Simulation summary

| crystal | space group | case | theory | average distance from the dopant site to its 20 nearest neighbors [Å] | relative change in mean atomic volume [%] |
|---|---|---|---|---|---|
| Sc2SbO2 | I4/mmm, #139 | Mo_Sb, 1 in 5 | r²SCAN | 3.461 | 2.712 |